Formula	Space group	Case	Method	Remark	Formation enthalpy [eV]
tetragonal Mo1 Ta1 W1	I4mm, No. 107	neutral W vacancy, relative to the pure elements, supercell of 27 atoms	PET-OMAD-S (machine-learned potential)	-	3.67
θ-TaN	P6̄m2, No. 187	neutral Ta vacancy, Ta-rich case, periodic cell with 36 atoms	DFT-PBEsol	-	3.80
Si5C2Ge3	R3m	neutral H interstitial, 30-atom cell, from the pure elements	rev-vdW-DF2	doubtful: it includes the strain energy of another functional's geometry	0.12
orthorhombic Ge1 Si1	Pmma, No. 51	neutral Li in an interstitial position, Ge-rich case, periodic cell with 32 atoms	SevenNet-l3i5 (machine-learned potential)	-	-0.14
monoclinic As1 Nb4 P5 Ta2	Cm, No. 8	neutral P vacancy (site 4 of 5), relative to the pure elements, supercell of 36 atoms	DFT-PBE	-	4.12
tetragonal Ga1 Hf2 Sb3	P4̄m2, No. 115	neutral Sb vacancy (9-fold site), relative to the pure elements, supercell of 24 atoms	DFT-PBEsol	-	3.10
CaAlAs	P3m1	neutral As vacancy, 27-atom cell, from the pure elements	vdW-DF-cx	doubtful: it includes the strain energy of another functional's geometry	2.36
FeB-type TiSi	-	neutral Ti vacancy, Si-rich case, periodic cell with 32 atoms	SevenNet-0 (machine-learned potential)	-	1.02
tetragonal Ga2 S2 Te1	I4₁md, No. 109	neutral Ga self-interstitial, relative to the pure elements, supercell of 30 atoms	DFT-PBE	doubtful: it includes the strain energy of another functional's geometry	2.08
tetragonal C1 Ge2 Si3	I4̄m2, No. 119	neutral antisite C on the Ge sublattice, relative to the pure elements, supercell of 30 atoms	PET-MAD-S 1.6 (machine-learned potential)	-	0.11
trigonal Mg1 O2 Zn1	P3m1, No. 156	neutral H in an interstitial position, relative to the pure elements, supercell of 36 atoms	PET-OMat-S+D3(BJ) (machine-learned potential)	-	1.50
orthorhombic Hf1 Si2 Ti1	Pmc2₁, No. 26	neutral Ti vacancy (site 1 of 2), relative to the pure elements, supercell of 32 atoms	DFT (LDA)	-	3.51
monoclinic Mo4 S3 Se3 Te2	Pm, No. 6	neutral antisite Te on the Se sublattice (site 3 of 3), relative to the pure elements, supercell of 24 atoms	PBE+D3(BJ)	-	0.64
Ru	Fm-3m	neutral H interstitial, 27-atom cell, from the pure elements	RPBE	doubtful: it includes the strain energy of another functional's geometry	0.42
Ag5HgSbO6	P-31c	neutral Ag vacancy (3-fold site), 26-atom cell, from the pure elements	DFT-PBE	-	0.89
Mg2TiGeO6	R3	neutral Ti-on-Mg antisite (site 1 of 2), 40-atom cell, from the pure elements	MACE-MPA-0+D3(BJ) (machine-learned potential)	-	-0.32
rhombohedral Al1 In1 Se3	R3c, No. 161	neutral In vacancy, relative to the pure elements, supercell of 30 atoms	DFT (r2SCAN)	doubtful: it includes the strain energy of another functional's geometry	4.58
triclinic Bi3 Sb3 Se1 Te8	P1, No. 1	neutral antisite Sb on the Bi sublattice (site 2 of 3), relative to the pure elements, supercell of 30 atoms	PET-MAD-S 1.6+D3(BJ) (machine-learned potential)	-	0.36
layered LiCoO₂	R3̄m, No. 166	neutral H in an interstitial position, 28-atom supercell at +2% equibiaxial strain parallel to (0001), pure elements as reservoirs	DFT-PBE	-	1.31
monoclinic Bi2 Br1 I5	Cm, No. 8	neutral Bi self-interstitial, relative to the pure elements, supercell of 24 atoms	MACE-MPA-0+D3(BJ) (machine-learned potential)	-	1.09
HfTiO4	Cm	neutral Hf vacancy (site 2 of 2), 36-atom cell, from the pure elements	r2SCAN+D3(BJ)	doubtful: it includes the strain energy of another functional's geometry	18.33
MoSSe	P-6m2	neutral Mo-on-S antisite, under +2% of biaxial strain in the (0001) plane, 24-atom cell, from the pure elements	SevenNet-l3i5 (machine-learned potential)	doubtful: it includes the strain energy of another functional's geometry	4.76
Mo1 Re1 S4	-	neutral Mo vacancy in a sheet, relative to the pure elements, supercell of 36 atoms	DFT-PBEsol	-	2.10
rhombohedral Al1 Cu1	R3̄m, No. 166	neutral Al vacancy, Al-rich case, periodic cell with 32 atoms	PBE+D3(BJ)	doubtful: it includes the strain energy of another functional's geometry	1.45